First-principles data

## Mn5Si3-type Zr₅Si₃ (P6₃/mcm), ruthenium at the zirconium position (8-fold site), 5% Ru doping
r²SCAN results
electronic density of states near the Fermi level (within about 0.4 eV): 0.549 states/eV per atom